First-principles data

rev-vdW-DF2 gives the surface reaction (CH3)3CNH2_ads → CH3C(CH2)(CH3)NH2_ads + H_ads on Rh(111) with 7.9 × 10¹⁴ cm⁻² of preadsorbed NH (surface cell area 1.01 nm²) (remark: this method missed its lab check on clean surfaces' barriers; the layer rearranges into a higher form than its reference, and a lower one may exist; it binds differently on the clean surface) an energy of the transition state less that on the clean surface, both relative to the gas of 1.85 eV.
r2SCAN+rVV10//rev-vdW-DF2 gives the surface reaction HCOOH(ads) → CHOH(ads) + O(ads) on Cp-covered Mo(110) (2.3 Cp nm⁻²) (surface cell area 1.75 nm²) (remark: the same calculation in rev-vdW-DF2 missed its lab check on clean surfaces' barriers; the barrier may be too high, as the path starts above the reactants' lowest state; the clean surface's cell may differ in width) an energy of the transition state less that on the clean surface, both relative to the gas of 0.16 eV.
RPBE//rev-vdW-DF2 predicts that the reaction CuCl* + Al* → AlCl* + Cu* on Al-terminated θ-CuAl2(001) precovered with 15.7 Al per nm² (surface cell area 1.46 nm²) (remark: the surface itself rearranges; the clean surface's value is doubtful; the barrier may be too low, as DFT didn't follow the whole path; only an estimate, as no saddle converged) has an energy of the transition state less that on the clean surface, both relative to the gas of -0.06 eV.
RPBE//rev-vdW-DF2 predicts that the reaction Ru(EtCp)(dmpd)* → Ru(CH3C(CH)CHC(CH2)CH3)(EtCp)* + H* on Ru(0001) precovered with 1.3 (EtCp) per nm² (1.59 nm² cell, dmpd: 2,4-dimethylpentadienyl) (remark: the barrier may be too high, as the path starts above the reactants' lowest state) has an energy of the transition state less that on the clean surface, both relative to the gas of 0.96 eV.
optB88-vdW//rev-vdW-DF2 predicts that the reaction AlH3(N(CH3)3)* → AlH3* + N(CH3)3* on Al/Ni-terminated NiAl(110) precovered with 8.5 CO per nm² (surface cell area 0.94 nm²) (remark: the same calculation in rev-vdW-DF2 missed its lab check on clean surfaces' barriers; only an estimate, as no saddle converged; the clean surface's value is doubtful) has an energy of the transition state less that on the clean surface, both relative to the gas of 1.40 eV.